First-principles data

According to MVS, the neutral Ru_Co defect (next to 4 Co, 4 Ru and 4 Ta) in Co₃Ru₃Ta₂ in P4mm, no. 99 (32-atom simulation cell) has an average DOS within approximately ±0.4 eV of the Fermi level of 1.094 states/eV per atom. According to r2SCAN, the Mg_Si defect in hexagonal CrSi₂ (1 of 18 replaced) has a unit-cell edge length a of 4.415 angstrom, a unit-cell parameter c of 6.306 angstrom, a mean dopant-site bond length (CN = 10) of 2.565 angstrom and a volume change per atom of 2.065 %. According to r2SCAN, a (110)-oriented surface of CuPd₄ in I4/mmm, no. 139 (5.8 Å slab) (remark: doubtful) has an average DOS within approximately ±0.2 eV of the Fermi level of 1.637 states/eV per atom. At the PET-OMAD-S (machine-learned potential) level, the Br_P defect in MnP-type PW in Pnma, no. 62 (1 of 16 replaced) shows a substitution energy of 3.62 eV. According to LDA, the Ge_Ga defect (site 2 of 2) in ordered In₀.₆Ga₀.₄As₀.₂Sb₀.₈ in C2, no. 5 (1 of 6 replaced) (remark: doubtful: it includes the strain energy of another functional's geometry) has a substitution energy of 0.92 eV. At the r2SCAN level, the (10-10) surface of CaCd2 in P63/mmc (10.3 Å film) shows a surface energy σ of 0.74 J m-2. According to PBEsol, CoMn₃Si₂V₂ in R3m, no. 160 has an E_form of -0.61 eV per atom. At the r2SCAN level, the Sn_Al defect (next to 6 Al, 2 Cu and 4 Mo) in Al₁₀CuMo₄Ni in Pmmm, no. 47 (1 of 20 replaced) shows an average DOS within approximately ±0.4 eV of the Fermi level of 0.369 states/eV per atom.